At the r2SCAN level, KAuGe (No. 198) shows a volume of 27.3 Å^3/atom.
At the r2SCAN level, TaSi2N4 (No. 160) (remark: the magnetic order is undecided) shows a net magnetization of 0.13 Bohr magnetons per atom.